formula; space group; functional; result
Ga2Ce6ON; Fm-3m; MACE-MPA-0 (machine-learned potential); "transverse speed of sound in a polycrystal 2.076 km/s; elastic Debye temperature 243.8 K"
intermetallic V3CrMo; Cmcm; DFT-HSE06; volume 13.1 Å³/atom